DFT results

MnAgZnIn (space group P4mm) / PBEsol (remark: doubtful: it relaxed to a cell whose proportions differ from the given one's by over 8%) / total magnetic moment per atom 0.70 μB/atom
Zr2VN (space group Immm) / PET-MAD-S 1.6 (machine-learned potential) / Voigt–Reuss–Hill shear modulus 62.72 GPa / E_VRH 161.8 GPa / Poisson's ratio (Voigt–Reuss–Hill average) 0.290 / longitudinal sound velocity vl (polycrystalline) 5.782 km s⁻¹ / vt (polycrystal) 3.146 km s⁻¹ / elastic Debye temperature θD 412.9 K
Ga3Al2BP6 (space group P3m1) / r2SCAN / hole effective mass (harmonic mean over directions) 0.291 mₑ
Hf3MoC2Si2 (space group P3m1) / PBEsol (remark: without LO-TO splitting) / highest optical phonon frequency at Γ 622 cm-1
InGa3P3As (space group R3m), biaxial ε∥ = -1%, (0001) plane / r2SCAN0 / calculated minimum direct band gap 2.116 eV
TaTiSi2 (space group Amm2) / PET-MAD-S 1.6 (machine-learned potential) (remark: without LO-TO splitting) / highest optical phonon frequency at Γ 468 cm-1
Li2Ca2Br3Cl3 (space group P1) / PBEsol / formation energy per atom -2.09 eV atom⁻¹
AgSnGaF6 (space group P3), -1.5% biaxial strain in the (0001) plane / SevenNet-l3i5 (machine-learned potential) / E_strained − E_unstrained 1.637 meV/atom / average in-plane stress (tensile positive) -1.175 GPa